First-principles data

trigonal In$_2$Al$_5$BN$_8$ in P3m1, at p = 3 GPa by PBE → volume change -1.655 %
trigonal MgCdCo$_4$O$_6$ in P3m1 by PW91 → calculated energy gap 0.0 eV
SnCdSe2 in P4/mmm by PET-OMAD-S (machine-learned potential) → lowest zone-center optical phonon frequency (negative if imaginary) 37.70 cm-1
rhombohedral Cu$_4$Mn in R$\bar{3}$m, at p = 4.5 GPa by PBE → calculated energy gap 0.0 eV